Calculated properties

Na3SrTaO5 (space group P-1, No. 2)
functional: r2SCAN
elastic shear modulus: 44 GPa
Young's modulus E: 110 GPa

Zr12ZnAl3 (space group Im-3m, No. 229)
functional: r2SCAN
elastic shear modulus: 56 GPa
Young's modulus E: 142 GPa

nickel(II) telluride (space group R3m, No. 160)
functional: r2SCAN
elastic shear modulus: 47 GPa
Young's modulus E: 120 GPa

GdAg15Al7[BO3(OH)](BO4)7 (space group P1, No. 1)
functional: r2SCAN
elastic shear modulus: 42 GPa
Young's modulus E: 115 GPa

KSn2Ge3 (space group C2/m, No. 12)
functional: r2SCAN
elastic shear modulus: 25 GPa
Young's modulus E: 62 GPa

CsAsS (space group R-3, No. 148)
functional: r2SCAN+rVV10
elastic shear modulus: 6 GPa
Young's modulus E: 15 GPa

La6Zr3N10 (space group C2/m, No. 12)
functional: r2SCAN
elastic shear modulus: 65 GPa
Young's modulus E: 167 GPa

Cu24Al7Sb (space group Pm-3m, No. 221)
functional: LDA
elastic shear modulus: 54 GPa
Young's modulus E: 145 GPa

ZnMo2O4 (space group Fd-3m, No. 227)
functional: r2SCAN+U
elastic shear modulus: 42 GPa
Young's modulus E: 116 GPa

CaZn2As2 (space group P-3m1, No. 164)
functional: r2SCAN+rVV10
elastic shear modulus: 42 GPa
Young's modulus E: 104 GPa

Na2Ni3O7 (space group P63/m, No. 176)
functional: r2SCAN+U
elastic shear modulus: 49 GPa
Young's modulus E: 125 GPa

SrPd3O4 (space group Pm-3n, No. 223)
functional: r2SCAN
elastic shear modulus: 71 GPa
Young's modulus E: 187 GPa

ScTiNiSi2 (space group C2/m, No. 12)
functional: r2SCAN
elastic shear modulus: 85 GPa
Young's modulus E: 213 GPa

MgHg2CdTe4 (space group I-42m, No. 121)
functional: r2SCAN+rVV10
elastic shear modulus: 13 GPa
Young's modulus E: 36 GPa

RhTc2O6 (space group P42/mnm, No. 136)
functional: r2SCAN
elastic shear modulus: 89 GPa
Young's modulus E: 240 GPa

GdMg11Si12O35N (space group Pm, No. 6)
functional: r2SCAN
elastic shear modulus: 124 GPa
Young's modulus E: 314 GPa

K8FeSb7S16 (space group P-1, No. 2)
functional: r2SCAN+rVV10
elastic shear modulus: 9 GPa
Young's modulus E: 23 GPa

CuMg32V7O40 (space group P4/m, No. 83)
functional: r2SCAN+U
elastic shear modulus: 123 GPa
Young's modulus E: 298 GPa

CsY3Sc2Zr3N9 (space group P3m1, No. 156)
functional: r2SCAN+rVV10
elastic shear modulus: 105 GPa
Young's modulus E: 261 GPa

Ba4HfBi4 (space group P-43n, No. 218)
functional: r2SCAN+rVV10
elastic shear modulus: 15 GPa
Young's modulus E: 38 GPa

BaSrInO3Cl (space group P4/nmm)
functional: r2SCAN+rVV10
elastic shear modulus: 43 GPa
Young's modulus E: 110 GPa

LiCaPtIn (space group F-43m, No. 216)
functional: r2SCAN
elastic shear modulus: 30 GPa
Young's modulus E: 79 GPa

barium disilicate (space group Cmce, No. 64)
functional: r2SCAN
elastic shear modulus: 37 GPa
Young's modulus E: 100 GPa

TaWCN (space group Cm)
functional: r2SCAN
elastic shear modulus: 268 GPa
Young's modulus E: 648 GPa

BaBe13 (space group P-6)
functional: r2SCAN
elastic shear modulus: 30 GPa
Young's modulus E: 78 GPa

Li2GdSiN3 (space group C2/m, No. 12)
functional: r2SCAN+rVV10
elastic shear modulus: 56 GPa
Young's modulus E: 136 GPa

CoSn (space group P6/mmm, No. 191)
functional: r2SCAN
elastic shear modulus: 65 GPa
Young's modulus E: 163 GPa

SrCa3Mn8O16 (space group Pmn21, No. 31)
functional: r2SCAN+U
elastic shear modulus: 73 GPa
Young's modulus E: 186 GPa

MgNiIr (space group Cmcm)
functional: r2SCAN
elastic shear modulus: 71 GPa
Young's modulus E: 186 GPa

CaLaAsTe (space group R3m, No. 160)
functional: r2SCAN+rVV10
elastic shear modulus: 33 GPa
Young's modulus E: 82 GPa

AuAlTe2 (space group I-42d, No. 122)
functional: r2SCAN+rVV10
elastic shear modulus: 20 GPa
Young's modulus E: 54 GPa

L12 ScPt3 (space group Pm-3m)
functional: r2SCAN
elastic shear modulus: 98 GPa
Young's modulus E: 255 GPa